First-principles data

amorphous HfO2 with 6.7 OH per nm², H2O adsorbed on a full inhibitor layer of aniline (bound by aniline + OH* → C6H6N* + H2O; 4.2 per nm²), 1.19 nm² cell, gas at 10 Pa by transition-state theory on r2SCAN+rVV10 (remark: this method missed its lab check on layers' densities and losses; one patch of a glass that a learned potential made) → log10 of the equilibrium site occupancy (fraction of sites) by the intact molecule at 250 °C, neglecting reactions -2.4